First-principles data

A (010) slab of rubidium lithium vanadium sulfide Rb2LiVS4 (Fddd) (film thickness 16.3 Å) was studied in HSE, where its E_surf equals 0.2 J/m^2.
Within LDA, Hg_Al (next to 7 Al and 5 W) in W-Mo-Al compound W2MoAl8 (C2/m) (1 of 24 replaced) (remark: doubtful: the average over energy may be far from the value at the Fermi level itself, and can even change the other way) is found to have a N(E) within ~0.4 eV of E_F of 0.246 states/eV per atom.
A 2D form of Sb2SeTe2 (P2/m) (layer number N = 1) was studied in rVV10, where its energy of cleavage equals 0.4 J/m^2.
the (101) ordered Ba2.5Ca0.5Mg2 surface (P4/mmm) (film thickness 8.4 Å) was studied in BEEF-vdW (remark: doubtful), where its N(E) within ~0.2 eV of E_F equals 1.325 states/eV per atom.
Within r²SCAN+rVV10, a (110) slab of Mn-Ru-Sn compound MnRu2Sn (Fm-3m) (film thickness 4.3 Å) (remark: not the ground state; doubtful) is found to have a WF of 4.4 eV.
Within PET-MAD-S 1.6 (machine-learned potential), a neutral Al vacancy (site 3 of 4) in Mo2CuAl9 (P312) (36-atom cell, from the pure elements) is found to have a formation enthalpy of 1.8 eV.
Within HSE, the (110) surface of GeSiC (I41md) (14.2 Å film) (remark: doubtful: it includes the strain energy of another functional's geometry) is found to have an E_surf of 1.5 J/m^2.
Within PBEsol+DMFT, Li_Si (site 2 of 3) in iron silicide Fe11Si5 (Pm-3m) (1 of 10 replaced) is found to have a maximum dynamically screened moment of a d shell in the paramagnetic state of 2.345 Bohr magnetons and a maximum equal-time d-shell moment of 2.615 Bohr magnetons.
Within HSE, the (010) surface of Hf2Co2Zn (Immm) (10.3 Å film) is found to have a calculated electronic band gap of 0.0 eV.
Within r²SCAN, a (001) slab of Zr-Ir compound ZrIr2 (I4_1/amd) (film thickness 12.3 Å) is found to have a N(E) within ~0.2 eV of E_F of 0.731 states/eV per atom.
The (10-10) surface of MnNi5 (P-62m) (3.7 Å film) was studied in optB88-vdW, where its N(E) within ~0.2 eV of E_F equals 1.388 states/eV per atom, its spin polarization near the Fermi level equals -54.75 % and its largest local magnetic moment (spin contribution) equals 3.183 Bohr magnetons.
Within HSE, the palladium platinum cobalt germanide PdPtCo2Ge2 (P4mm) is found to have a N(E) within ~0.4 eV of E_F of 0.223 states/eV per atom, a spin polarization near the Fermi level of -19.28 % and a largest local magnetic moment (spin contribution) of 1.495 Bohr magnetons.
Ag_Cu (6-fold site) in Sc-Cu compound ScCu5 (P6/mmm) (1 of 30 replaced) was studied in PET-MAD-S 1.6 (machine-learned potential), where its ΔE_sub equals 0.5 eV.
Within GGA-PBEsol, As_Sn (10-fold site) in In-Au-Pd-Sn compound In3Au3PdSn2 (P3m1) (1 of 8 replaced) is found to have a N(E) within ~0.4 eV of E_F of 0.368 states/eV per atom.
Within r²SCAN, the cesium calcium iodide Cs2CaI4 (I4/mmm) is found to have an atomic volume of 52 Å³ per atom.
Within HSEsol, Cd substituting for Hg in Cu2HgGeS3Se (Cm) (1 in 4) is found to have a calculated maximum bandgap in the neighbourhood of the Fermi energy of 1.034 eV and a calculated energy separation between the highest filled and lowest empty states of 1.034 eV.
Within GGA-PBEsol, the (010) anticotunnite dilithium oxide surface (film thickness 7.7 Å) is found to have an ionization potential (IP) of 3.9 eV.
A (110) slab of Mo-Pt-Cu compound MoPt2Cu (P4/mmm) (film thickness 3.9 Å) was studied in SOGGA (remark: doubtful: it includes the strain energy of another functional's geometry), where its E_surf equals 2.7 J/m^2.
Within SOGGA, ordered Ta0.5Nb0.5Mo5 (C2/m) is found to have an atomic volume of 16 Å³ per atom.
Cd_i^× in Cd5ZnSTe5 (Pmm2) (supercell of 24 atoms) was studied in HSE, where its calculated energy separation between the highest filled and lowest empty states equals 0.000 eV.
Within r²SCAN, the (110) Ba3ZnN2O surface (P4/mmm) (film thickness 5.7 Å) is found to have an E_surf of 0.4 J/m^2.
Within HISS+SOC, a (110) slab of lithium calcium iodide Li2CaI4 (C2/m) (film thickness 13.0 Å) is found to have a calculated electronic band gap of 5.1 eV.
Within MS-PBEl, a (110) slab of thorium nickel silicide ThNiSi (I4_1md) (film thickness 10.0 Å) is found to have a N(E) within ~0.2 eV of E_F of 0.932 states/eV per atom.
Pt substituting for Ni (site 3 of 5) in Ni7Cu5 (Pmm2) (1 in 21) was studied in r²SCAN, where its N(E) within ~0.4 eV of E_F equals 0.867 states/eV per atom, its spin polarization near the Fermi level equals -61.23 %, its net spin magnetic moment per cell equals 11.99 Bohr magnetons and its largest local magnetic moment (spin contribution) equals 0.705 Bohr magnetons.